First-principles data

* cubic diamond (carbon), substitutional gadolinium (GdC), defects of charge -1 at 1 × 10²⁰ cm⁻³, no scattering by free electrons or holes: PBEsol (partly with r2SCAN force constants) + T-matrix and Boltzmann transport (remark: the same calculation in r2SCAN missed its lab check on dopants that give free carriers; from a small supercell, whose images affect the defect strongly) phonon thermal conductivity at 200 K 348 W/mK, phonon thermal conductivity at 400 K 359 W/mK, phonon thermal conductivity at 600 K 340 W/mK
* GaN (gallium(III) nitride), gallium-site iron (FeGa), defect conc. 1E20/cm3, q = +1, 4 unpaired e⁻, directional avg., excl. free-carrier scattering: HSE06 (partly with r2SCAN force constants) + T-matrix and Boltzmann transport (remark: the same calculation in r2SCAN missed its lab check on dopants that give free carriers; the defect's scattering is probably a little low; leaves out scattering by the defect's spin or reorientation; from a small supercell, whose images affect the defect strongly) phonon thermal conductivity at 200 K 230 W/mK, phonon thermal conductivity at 400 K 116 W/mK, phonon thermal conductivity at 600 K 79.3 W/mK
* 3C-silicon carbide in F-43m, silicon-site copper (CuSi), neutral defect with 3 unpaired electrons, concentration 1 × 10²⁰ cm⁻³: r2SCAN + T-matrix and Boltzmann transport (remark: this method missed its lab check; leaves out scattering by the defect's spin or reorientation; may not be converged in the phonon mesh) phonon thermal conductivity at 200 K 355 W/mK, phonon thermal conductivity at 400 K 186 W/mK, phonon thermal conductivity at 600 K 131 W/mK
* ZnInGaO4 (indium gallium zinc oxide) in R3m, gallium-site lanthanum (LaGa), direction-averaged, ordered cell, neutral charge state, n_def = 1×10^20 cm^-3: HSE06 (partly with r2SCAN force constants) + T-matrix and Boltzmann transport (remark: the same calculation in r2SCAN missed its lab check; the real, disordered material conducts heat much less well) phonon thermal conductivity at 200 K 30.4 W/mK, phonon thermal conductivity at 400 K 14.2 W/mK, phonon thermal conductivity at 600 K 9.40 W/mK
* bixbyite In2O3 in Ia-3, C on O's site, charge +4, C relaxed off the site, like an interstitial beside a vacancy, no free-carrier scattering, 1e20 defects/cm³: r2SCAN + T-matrix and Boltzmann transport (remark: this method missed its lab check on dopants that give free carriers; the defect's scattering is probably a little low; the change in the bonds probably reaches beyond the atoms calculated; rough, as an atom is too loosely held to be harmonic) phonon thermal conductivity at 200 K 12.2 W/mK, phonon thermal conductivity at 400 K 6.87 W/mK, phonon thermal conductivity at 600 K 5.04 W/mK
* MgO (magnesia), magnesium-site gallium (GaMg), defects of charge +1 at 1 × 10²⁰ cm⁻³, no scattering by free electrons or holes: PBEsol (partly with r2SCAN force constants) + T-matrix and Boltzmann transport (remark: the same calculation in r2SCAN missed its lab check on dopants that give free carriers; the defect's scattering is probably a little low) phonon thermal conductivity at 200 K 64.9 W/mK, phonon thermal conductivity at 400 K 33.3 W/mK, phonon thermal conductivity at 600 K 21.6 W/mK
* wurtzite AlN in P63mc, Ta on Al's site, charge +2, no free-carrier scattering, 1e20 defects/cm³, averaged over directions: r2SCAN + T-matrix and Boltzmann transport (remark: this method missed its lab check on dopants that give free carriers; the defect's scattering is probably a little low) phonon thermal conductivity at 200 K 131 W/mK, phonon thermal conductivity at 400 K 86.8 W/mK, phonon thermal conductivity at 600 K 65.5 W/mK
* zincblende aluminium phosphide in F-43m, aluminum-site tungsten (WAl), defect charge +1, spin moment 2 μB, concentration 1·10²⁰ cm⁻³, neglecting scattering by free electrons and holes: HSE06 (partly with r2SCAN force constants) + T-matrix and Boltzmann transport (remark: the same calculation in r2SCAN missed its lab check on dopants that give free carriers; the defect's scattering is probably a little low; leaves out scattering by the defect's spin or reorientation) phonon thermal conductivity at 200 K 47.8 W/mK, phonon thermal conductivity at 400 K 30.3 W/mK, phonon thermal conductivity at 600 K 22.4 W/mK